Calculated properties

## rutile TiO2, substitutional Cu impurity at the Ti site (Cu_Ti), M_tot = 5 μ_B at q = +2, M_tot = 4 μ_B at q = +1, metastable state at q = +1
HSE results
remark: the same atoms are lower as another defect; depends on the cell's size; from an extrapolated curve; such barriers missed their lab check, and real ones can be far lower
classical capture barrier from the configuration-coordinate curves (electron capture at charge +2): 1.05 eV
Marcus capture barrier (electron capture at charge +2): 0.84 eV

## adsorbate-free Ru(0001), Cl atom (in Cl4W; bonded to W, and to Ru of the surface; one of 3 alike) of reacted WCl6 (split into Cl4W (on Ru) and 2 × Cl (on Ru)), areal coverage of 0.99 per square nanometer
r2SCAN ΔSCF on r2SCAN+rVV10 geometries results
remark: its lab check passed, but had no case like this; other products may be lower
core-level Cl 2p3/2 binding energy (from the Fermi level, calibrated to one measured line): 198.82 eV

## bare, unpassivated (111) Cu2O, surface Cu atom (bonded to H and O; 0.9 Å below the adsorbate-free surface's top heavy atom) beside reacted SiH2(NEt2)2 (split into C8H21N2Si (on Cu and O) and H (on Cu)), areal coverage of 0.81 per square nanometer
r2SCAN ΔSCF on r2SCAN+rVV10 geometries results
remark: its lab check passed, but had no case like this; another termination may be more stable; the surface is metastable, as it has a lower form; includes a rearrangement of the slab; other products may be lower; less sure for a transition metal in a compound
core-level Cu 2p3/2 binding-energy shift (relative to the substrate's own line): 0.48 eV
initial-state part of the Cu 2p3/2 shift (relative to the substrate's own line): 0.09 eV
final-state (screening) part of the Cu 2p3/2 shift (relative to the substrate's own line): 0.39 eV

## wurtzite ZnO (space group P63mc, No. 186), pair made of a substitutional Ag impurity at the Zn site and a missing O atom (Ag_Zn–v_O), charge 0, spin 1/2, about Cs symmetry, nucleus: Ag with 3 O at 2.33 to 2.34 Å, part of the defect and with the most spin
r2SCAN on HSE06 geometries results
remark: transition-metal guests' couplings missed their lab check; this charge is never the stable one
axial ¹⁰⁷Ag hyperfine coupling b (A∥ = a + 2b): -11.4 MHz

## conversion of adsorbed NH2 and adsorbed oxygen into adsorbed NH and adsorbed OH on Ir(100)
optB88-vdW//rev-vdW-DF2 results
remark: the same calculation in rev-vdW-DF2 missed its lab check; a lower minimum lies just before the saddle
activation barrier from the separately adsorbed reactants: 0.33 eV

## Co (space group P63/mmc, No. 194), Ti_Co at the prismatic ⟨a⟩ edge dislocation, b = 1/3⟨11-20⟩, line direction [0001], slip plane (1-100), one defect per 8.2 Å of dislocation line
RPBE results
distance from Ti to its nearest atom (in the bulk): 2.56 Å
Löwdin charge of Ti (in the bulk): 0.12 e
Hirshfeld moment of Ti (in the bulk): 0.72 μB

## hexagonal La2O3 (space group P-3m1), Si on La's site next to interstitial O, charge -1, at a 4-fold site of O, C1 but nearly Cs symmetry, local vibrational mode: the highest of 5, mainly a stretch of Si-O
r²SCAN results
remark: its lab check passed, but had no case like this; the structure may be metastable in r2SCAN
harmonic wavenumber: 905 cm-1
harmonic wavenumber (¹⁸O in place of ¹⁶O at the defect's O): 875 cm-1
harmonic wavenumber (³⁰Si in place of ²⁸Si at the defect's Si): 895 cm-1

## In-Ga-O in the amorphous phase (In:Ga at. ratio 2:1), O atom (bonded to 3 In and 1 Ga; 3.21 Å from the defect) at interstitial H (charge -1; as H on metal; nearest metals In at 1.8 Å, In at 1.8 Å, Ga at 3.0 Å, Ga at 3.1 Å and In at 3.3 Å)
LAK on r2SCAN geometries results
remark: such values missed their lab check; a learned potential made the glass; usually not the lowest form at this charge; the sign means little, as η is near 1
quadrupole coupling C_Q of ¹⁷O: 2.49 MHz

## W thermal ALD on W(110) with WBr5 as the precursor and HCHO as the co-reactant, doses: 10 Pa for 2 s then 100 Pa for 10 s, with 5 s purges
a mean-field microkinetic model on optB88-vdW//rev-vdW-DF2 (worse than guessing on published processes) results
remark: this model missed its lab check; saturation is unsure, as dense layers rebuild the surface; no growth of W, with solid C favoured; that may be false, as this functional puts deposition too far uphill; the outcome rests on a by-product's vapour pressure, which is very unsure
net W growth per cycle (200 °C): 0.00 atoms/nm²

## GaAs (001) (beta2(2x4) reconstruction, otherwise clean), reaction In(CH3)2* → InCH3* + CH3* (decomposition of an adsorbed fragment; the group's CH3 moves to a surface As atom that is bonded to its site, and its In atom bonds to a surface As atom that is two bonds from its site) at a threefold atom at the trench's edge and the dimer atom that it bears (Ga-CH3 and As-In(CH3)2), 2.55 nm² surface cell
RPBE//r2SCAN+rVV10 results
remark: not checked against measurements; the surface rearranged as it relaxed
reaction energy (to the product, at the best site found): -0.02 eV

## Ga-Zn-O in the amorphous phase (Ga:Zn at. ratio 1:5), O atom (bonded to 2 Ga and 2 Zn at 1.86 to 2.30 Å), quenched sample no. 7, free of defects
LAK on r2SCAN geometries results
remark: such values missed their lab check; a learned potential made the glass
quadrupole coupling C_Q of ¹⁷O: -3.31 MHz

## Si0.5Ge0.5(100)-(2×1) precovered with 1 ML Cl (one per dimer atom), after adsorptive uptake of 13.1 O/nm², removal of one surface atom as SiO(g), 1.23 nm² surface cell
rev-vdW-DF2//r2SCAN+rVV10 results
remark: not checked against measurements; a rebuilt layer, which a real surface needn't reach; an upper bound; one random arrangement of the alloy
removal energy (at the easiest site found, with any ligands taken from the surface): 5.01 eV

## rutile SnO2, Re-for-Sn substitution, charge +2, spin 1/2, about D2h symmetry
r2SCAN on HSE06 geometries results
net spin on all the O atoms: 0.19 electrons
net spin on all the Re atoms: 0.74 electrons
net spin on all the Sn atoms: 0.07 electrons

## bare Cu(111), C atom (bonded to 3 H and N; one of 6 alike) of intact adsorbed HfCp(NMe2)3, coverage 0.67 per nm²
r2SCAN ΔSCF on r2SCAN+rVV10 geometries results
remark: not checked against measurements
core-level C 1s binding-energy shift (relative to C bonded to 3 H and N in gaseous HfCp(NMe2)3, after adding the adsorbate-free surface's work function): -0.27 eV

## Al3 Ti1 (space group I4/mmm, No. 139), substitutional Cd impurity at the Al site (Cd_Al), energetically preferred site among the inequivalent ones
PBEsol on r2SCAN geometries results
remark: not checked against measurements
solution energy (against bulk Cd and bulk Al): 0.99 eV

## 180° wall with an (010) wall plane in the polar o-phase (Pca2_1) of Hf0.889Y0.056Nb0.056O2, tetragonal distortion pattern preserved across the wall, polar layers aligned, single random configuration of 216 sites
PBEsol on r2SCAN+rVV10 geometries results
remark: not checked against measurements; a lower form on the path isn't counted
wall energy: 330 mJ/m²

## amorphous HfO2 on monolayer WSe2, O atom (bonded to 3 Hf at 2.14 to 2.23 Å; 5.1 Å from the defect's centre; 2.8 Å into the amorphous HfO2 from the interface) at interstitial H (charge -1; 1.2 Å into the amorphous HfO2 from the interface) in a stack
PBEsol ΔSCF on HSE06+D3(BJ) geometries results
remark: atoms' shifts narrowly missed their lab check; one small model of the interface
core-level O 1s binding-energy shift (relative to the same atom without the defect): -0.22 eV
initial-state part of the O 1s shift (relative to the same atom without the defect): -0.24 eV
final-state (screening) part of the O 1s shift (relative to the same atom without the defect): 0.02 eV

## electron attachment to an isolated AlCl(NiPr2) molecule with dissociation into neutral AlCl and the NiPr2⁻ anion
CCSD(T)//ωB97X-D3(BJ) results
remark: not checked against measurements
thermochemical threshold energy at 0 K: 1.04 eV

## the reaction Si2Cl6* → 2 SiCl3* on Si-terminated C54-TiSi2(111) precovered with 8.8 CH3 per nm², 1.36 nm² cell
RPBE//rev-vdW-DF2 results
remark: the surface itself rearranges; the layer rearranges into a higher form than its reference, and a lower one may exist; may include a further rebuilding of the surface; only an estimate, as no saddle converged
energy of the transition state relative to the gas-phase reactant: 7.21 eV

## fluorinated (001) surface of monoclinic HfO2, with 7.6 bridging F per nm², after adsorbing 1.9 HF per nm², removal of one surface atom as HfF4(g), 1.05 nm² surface cell
HSE06//r2SCAN+rVV10 results
remark: not checked against measurements; an upper bound; the starting surface has a lower form
removal energy (at the easiest site found, with any ligands taken from the surface): 4.17 eV

## amorphous 1:4:1 indium-gallium-zinc oxide, Ga atom (neighbours O at 1.81, 1.82, 1.89 and 1.90 Å; nearest metal In at 2.85 Å; 6.15 Å from the defect) at an O vacancy holding one H (charge 0; as H on metal; the missing O was bonded to 3 Ga; nearest metals Ga at 1.8 Å, Ga at 2.1 Å, Ga at 2.3 Å, Zn at 2.8 Å and Ga at 3.1 Å)
HSE06 on r2SCAN geometries results
remark: not checked against measurements; a learned potential made the glass; this method's Ga and In couplings were 30 to 70% too small in two measured radicals; the isotropic part lacks core polarization; this form is never the stable one in HSE06
isotropic ⁶⁹Ga hyperfine coupling: 152 MHz
principal ⁶⁹Ga hyperfine value (smallest in size): 148 MHz
principal ⁶⁹Ga hyperfine value (middle in size): 148 MHz
principal ⁶⁹Ga hyperfine value (largest in size): 160 MHz

## Ge(001)-(2×1) with all other surface sites capped by H, reaction B2H6(g) → BH3* + BH3(g) (dissociative adsorption; one BH3 stays on the Ge atom) at the two atoms of one dimer (bare Ge and bare Sn), 2.56 nm² surface cell
RPBE//r2SCAN+rVV10 results
remark: not checked against measurements
adsorption energy before reaction (negative if bound): 0.23 eV
reaction energy (from the separated reactants to the separated products): 1.26 eV
reaction energy (from the separated reactants to the separated products, at the best site found): 1.15 eV

## exit-channel complex of the protolysis MoCl4F(g) + HF(g) → MoCl3F2(g) + HCl(g), total electron spin 1/2
ωB97M-V//ωB97X-D3(BJ) results
remark: not checked against measurements
enthalpy at 298 K relative to the separated reactants: -40.8 kJ/mol

## β-Si3N4(0001) with 6.0 NH2 and 6.0 NH per nm², band of the N-H stretch of NH bonded to Hf and Si (one mode per cell) at the reacting site after the step N-H* + N-Hf(NH2)3* → (N)2Hf(NH2)2* + NH3 (earlier: HfCl4 binds at N-H and loses Cl as HCl, then NH3 replaces the grafted group's Cl with NH2, releasing HCl (three times)), 1.5 nm² cell
GGA-PBEsol results
remark: the product may have lower forms
mean length of the stretching bonds: 1.030 Å